Computed values

When the band of the rock of CH3 bonded to N (the 2nd highest in wavenumber of 3 such; 3 modes per cell) at the reacting site after the step Ge-O-H* + Hf(NMe2)4 → Ge-O-Hf(NMe2)3* + HNMe2 (earlier: GeCl4 binds at O-H and loses Cl as HCl, then H2O replaces the grafted group's Cl with OH, releasing HCl (three times)) on hydroxylated α-cristobalite SiO2(101) (single silanols, 4.9 OH/nm²) (A_cell = 1.6 nm²) is calculated with DFT (PBEsol) (remark: not checked against measurements; the product may have lower forms; rough, from few k-points), the infrared intensity (per cell, summed over both in-plane directions) is 6.6 km/mol.
We ran DFT (PBEsol) on the band of the bend of OH bonded to two Hf (the lower in wavenumber of 2 such; one mode per cell) at the reacting site before the step O-H* + InMe3 → O-InMe2* + CH4 on hydroxylated m-HfO2(-111) surface (OH coverage: 2.3 nm⁻² terminal, 2.3 nm⁻² bridging) (A_cell = 1.3 nm²) (remark: not checked against measurements) and found that its infrared intensity (per cell, field normal to the surface) is 25 km/mol.